[r²SCAN] amorphous InGaZnO4 of low density (5.53 g/cm³), O atom (bonded to 1 In, 1 Ga and 1 Zn; 2.84 Å from the defect) at an O vacancy holding one H (charge +1; as H on metal; the missing O was bonded to 3 In and 1 Ga; nearest metals Ga at 1.9 Å, In at 2.5 Å, In at 2.5 Å, In at 2.6 Å and Ga at 3.3 Å) (remark: not checked against measurements; a learned potential made the glass; without the cell's charged background, about 0.2 eV higher per unit of positive charge; with the core hole its sign may differ): initial-state chemical shift of the O 1s binding energy from its mean in the defect-free film = -0.20 eV, change in the atom's initial-state O 1s binding energy on introducing the defect = 0.06 eV